β-Si3N4(0001) with 6.0 NH2 and 6.0 NH per nm², band of the Si-N stretch of NH2 bonded to Hf and Si (4 modes per cell) at the reacting site before the step N-H* + N-HfCl3* → (N)2HfCl2* + HCl (earlier: HfCl4 binds at N-H and loses Cl as HCl), 1.5 nm² cell
functional: r²SCAN+rVV10
remark: such values missed their lab check in r2SCAN+rVV10
harmonic wavenumber of the band's lowest mode: 770 cm-1
harmonic wavenumber of the band's highest mode: 841 cm-1
harmonic wavenumber (as seen by a field normal to the surface): 829 cm-1
harmonic wavenumber (as seen by a field parallel to the surface): 795 cm-1

sinoite (disilicon dinitride oxide), B replacing Si complexed with C replacing N, charge -1, spin 1/2, about C1 symmetry, nucleus: Si with 1 O at 1.64 Å, 2 N at 1.73 to 1.74 Å and 1 C at 1.81 Å, 1.81 Å from the atom with the most spin
functional: PBEsol on HSE06 geometries
net spin on the atom (in its Voronoi cell): 0.026 electrons

Ge(100)-(2×1), with one Br on each dimer atom, etch step (*Ge)2(*GeBr)GeBr + HF(g) → (*Ge)2(*GeBr)GeF + HBr(g) (HF replacing Br), 1.28 nm² cell
functional: transition-state theory on RPBE//r²SCAN+rVV10
remark: r2SCAN+rVV10 missed its lab check on barriers
log10 of the rate of crossing the barrier in s⁻¹ (from the gas at 1 Torr, per free site, 25 °C): -16.0
log10 of the rate of crossing the barrier in s⁻¹ (from the gas at 1 Torr, per free site, 250 °C): -7.8
log10 of the rate of crossing the barrier in s⁻¹ (from the gas at 1 Torr, per free site, 600 °C): -3.3

bare molybdenum (110) substrate, band of the bend of CH bonded to two C and Mo (the lower in wavenumber of 2 such; one mode per cell) at the reacting site before the step C5H5* + H* → CpH (earlier: CpH dissociates at a bond to H), in-plane cell area of 1.1 nm²
functional: r²SCAN+rVV10
remark: such values missed their lab check in r2SCAN+rVV10
harmonic wavenumber: 678 cm-1

aqueous conversion of [Cr(C6H5O2)(H2O)4]²⁺ (octahedral, quartet, ligand bound by 1 phenolic O and 1 phenolic OH, protonated at coordinated phenolic O) to [Cr(C6H5O2)(H2O)5]²⁺ (octahedral, quartet, ligand bound by 1 phenolic O, protonated at phenolic O), balanced by liquid water; ligand, in any protonation state: catecholate
functional: ωB97M-V/SMD//B3LYP-D4 with no outer waters
remark: not checked against measurements
standard Gibbs energy change at 25 °C: 0.0 kJ/mol

short-circuited W(110)/Hf0.5Zr0.5O2(001)/W(110) capacitor with a polar Pca2_1 film, 8 cation planes thick, ordered alloy, bcc W strained to fit the film, abrupt single-domain model, polarization counted from cubic fluorite, with Hf in place of all the outermost cations at its top interface, at the bottom electrode
functional: LDA on r²SCAN+rVV10 geometries
remark: the same calculation in r2SCAN+rVV10 missed its lab check; includes any change in the interface's bonding
change in the electron barrier on polarization switching (pointing away from the electrode minus toward it): -0.47 eV

dinickel silicide (Pnma), neutral vacancy on the Ni sublattice
functional: optB86b-vdW on r²SCAN geometries
remark: not checked against measurements
formation energy (against bulk Ni): 1.16 eV

thermal ALD of Mo2N on Mo/N-terminated β-Mo2N(001) from Mo(CO)6, then (CH3)3CNH2, doses: 10 Pa for 2 s then 100 Pa for 10 s, with 5 s purges
functional: a mean-field microkinetic model on RPBE//rev-vdW-DF2 (worse than guessing on published processes)
remark: this model missed its lab check; the model lacks some of a nitride's states, so a lack of growth may be false; growth from the precursor alone may be false; the model has no sink for the precursor's carbon, so any that stays limits growth; unlimited, CVD-like growth from an endless supply of gas, off the film's composition, with solid Mo2C favoured; the precursor alone deposits more if its residues can form a compound; not yet steady
net Mo growth per cycle (200 °C): 7.8 atoms/nm²
net N growth per cycle (200 °C): 0.00 atoms/nm²
net Mo growth per cycle (300 °C): 8.4 atoms/nm²
net N growth per cycle (300 °C): 0.00 atoms/nm²
net Mo growth per cycle (400 °C): 0.89 atoms/nm²
net N growth per cycle (400 °C): 0.00 atoms/nm²